First-principles data

r2SCAN meta-GGA gives Na₅BrCl₄ [R-3m] a mean electron mass of 0.40 m_e. r2SCAN meta-GGA predicts that Sc2ZrAg6 [C2/m] has an energy of formation of -0.12 eV/atom.